Within r2SCAN meta-GGA, Ti3In2Se6 in C2/m is found to have a cell volume per atom of 24.0 Å³ per atom.
Y4Ag2ZnAl in #166 was studied in HSE06 hybrid DFT, where its density of electronic states g(E) within roughly 0.2 eV on either side of the Fermi level equals 0.543 states/eV per atom.
Within PBEsol+DMFT, Rb2NiAs2 in #63 is found to have a largest lasting magnetic moment of any d shell in the paramagnetic regime of 0.000 Bohr magnetons and an instantaneous d-shell moment (maximum over sites) of 0.771 Bohr magnetons.
Li substituting for Al (LiAl) in B2 RuAl (site fraction 1/16) was studied in WC (remark: doubtful: it includes the strain energy of another functional's geometry), where its ΔE_sub equals 2.48 eV.
Within DFT (PBEsol), the LaPt3Al2 (110) surface in #63 (12.7 Å thin film) is found to have a surface energy per unit area of 1.65 J m-2.
the CaZnOS (11-20) surface in #186 (5.6 Å thin film) was studied in r2SCAN+D3(BJ)-ATM, where its E_vac − E_CBM equals 2.24 eV.
Within EAM (force field), the Ta10W (100) surface in #12 (17.5 Å thin film) is found to have a surface energy per unit area of 2.48 J m-2.
SrIr2In2 in #139 was studied in r2SCAN meta-GGA, where its density of electronic states g(E) within roughly 0.4 eV on either side of the Fermi level equals 0.500 states/eV per atom.
Within mBJ, Rh4Bi3PS4 in R3 is found to have an optical absorption threshold at 10 per micron of 1.216 eV, a reflectance (589 nm) of 49.29 %, a n(589 nm) of 4.087, an extinction coefficient k at 589 nm of 2.522, a n(193 nm) of 1.371 and an extinction coefficient k at 193 nm of 1.721.
The (11-20) surface of Ti2InN in R3m (6.1 Å film) was studied in DFT (PBEsol), where its density of electronic states g(E) within roughly 0.2 eV on either side of the Fermi level equals 0.672 states/eV per atom.
Within r2SCAN meta-GGA, a neutral native C interstitial (C_{i}) in TaTi3C4 in #221 (periodic cell with 32 atoms) is found to have a displacement d_max of the most displaced host atom of 0.451 angstrom.
Fe3Co6Ni4Pd2 in #8 was studied in DFT (PBEsol), where its calculated energy gap equals 0.00 eV.
The (100) surface of MgLu2Ge2 in P4/mbm (7.1 Å film) was studied in r2SCAN meta-GGA (remark: doubtful), where its density of electronic states g(E) within roughly 0.2 eV on either side of the Fermi level equals 0.342 states/eV per atom.
Pt substituting for Au (PtAu) in Ba2Au in #141 (site fraction 1/8) was studied in r2SCAN meta-GGA, where its ΔE_sub equals -0.52 eV.
Within DFT-LDA, a (010) thin film of CaInBr3 (≈14 Å thick, In → Li substitution at the outermost In sites) is found to have a calculated direct gap E_g,dir of 3.184 eV.
TiNbCN in P-6m2 was studied in AM05, where its density of electronic states g(E) within roughly 0.4 eV on either side of the Fermi level equals 0.496 states/eV per atom.
A (010) thin film of MgTiAu4 (~9 Å thick ({001} of the parent tetragonal lattice), outermost Au replaced by Cu) was studied in WC, where its net magnetization equals 0.25 μ_B/atom.
Within PET-OMat-S (machine-learned potential), Li substituting for Zn in HfPdZn4 in P6/mmm (1 in 24) is found to have a ΔE_sub of 0.13 eV.
BaAlNbO5 in #15 was studied in HSE06 hybrid DFT, where its calculated energy gap equals 4.58 eV.
the Ca2LaIr (001) surface in #62 (9.8 Å thin film) was studied in r2SCAN meta-GGA, where its surface energy per unit area equals 0.77 J m-2.
Within r2SCAN meta-GGA, the SrMnF6 (11-20) surface in #166 (7.1 Å thin film) is found to have a calculated energy gap of 3.42 eV.
A neutral native O interstitial (O_{i}) in Rb4IrO4 in #87 (36-atom host supercell, chemical potentials taken from the elemental phases) was studied in r2SCAN meta-GGA (remark: not the ground state; doubtful), where its E_f equals -0.64 eV.
Within HLE16, a neutral Al-on-Ga antisite (AlGa) (site 2 of 5) in Ga5Al3Se4S4 in #156 (periodic cell with 48 atoms) is found to have a calculated maximum gap around the Fermi energy of 1.720 eV and a calculated E_gap (HOMO-LUMO) of 1.720 eV.
Ta5W in #123 was studied in r2SCAN+SOC, where its density of electronic states g(E) within roughly 0.2 eV on either side of the Fermi level equals 1.095 states/eV per atom.
Within HSE06 hybrid DFT, a neutral native Pt interstitial (Pt_{i}) in TiPt3Si6 in #156 (periodic cell with 30 atoms) is found to have a density of electronic states g(E) within roughly 0.4 eV on either side of the Fermi level of 0.268 states/eV per atom.
Within PET-MAD-S 1.6 (machine-learned potential), Cu4ZnCdGe2Te8 in #5 is found to have a cell volume per atom of 28.0 Å³ per atom.
Within HSE06 hybrid DFT, Ti4C2PSe in P-6m2 is found to have a calculated energy gap of 0.00 eV.
The (010) surface of SrCaO4 in C2/m (4.7 Å film) was studied in SevenNet-0+D3(BJ) (machine-learned potential), where its surface energy per unit area equals 0.70 J m-2.
PtPd3P in #12 was studied in HSE06 hybrid DFT, where its density of electronic states g(E) within roughly 0.4 eV on either side of the Fermi level equals 0.321 states/eV per atom.
Within LC-ωPBE, Mo substituting for W in Rb3NaW2O8 in P-3m1 (1 in 6) is found to have a calculated maximum gap around the Fermi energy of 11.95 eV and a calculated E_gap (HOMO-LUMO) of 11.95 eV.
the ScPdAu4 (010) surface in #12 (12.9 Å thin film) was studied in HSE06 hybrid DFT, where its vacuum work function equals 4.70 eV.
Within DFT (PBEsol), a (001) film of CaNiIn2 (about 8 Å thick, with Sn for the outermost In) is found to have a density of electronic states g(E) within roughly 0.2 eV on either side of the Fermi level of 0.687 states/eV per atom.